Simulation summary

rVV10 gives Pt1 Se8 Sn1 V2 (space group C2/m, no. 12) a bulk elastic modulus of 44 GPa.
rVV10 gives Cr1 S6 Sb2 (space group C2/m, no. 12) a bulk elastic modulus of 38 GPa.
PET-MAD-S 1.6 (machine-learned potential) gives selenium substituting for carbon (Se_C) in Ti2GaC MAX phase (space group P63/mmc, no. 194) (sublattice concentration 1/8) a substitutional energy of 2.21 eV.
DFT (r2SCAN) gives Ba2 N3 P1 Ti2 (space group Imma, no. 74) (remark: doubtful: the cell and its end members may not have kept one structure) an enthalpy of mixing ΔH_mix from the P4/nmm end members BaTiN2 and BaTiP2 of 103.8 meV/atom.
DFT (PBEsol) gives phosphorus substituting for selenium (P_Se) in zinc indium selenide (space group P-42m, no. 111) (sublattice concentration 1/16) a net μ_spin per cell of 1 μB and a largest local spin magnetic moment μ_spin of 0.393 μB.
SG4 predicts that Mo1 Nb1 S2 Se2 (space group Imm2, no. 44) has a DOS near EF (about ±0.4 eV) of 0.379 states/eV per atom.
DFT (PBEsol) gives a neutral aluminum vacancy (V_Al) (next to 2 As and 2 Sb) in Al4 As3 In4 Sb5 (space group Fmm2, no. 42) (32-atom supercell) a calculated energy separation between the highest filled and lowest empty states of 0.000 eV.
DFT (PBEsol) gives Al substituting for Zn in Sr3CoZnO6 (space group R-3c) (1 in 4) a DOS near EF (about ±0.4 eV) of 0.355 states/eV per atom and a largest local spin magnetic moment μ_spin of 0.624 μB.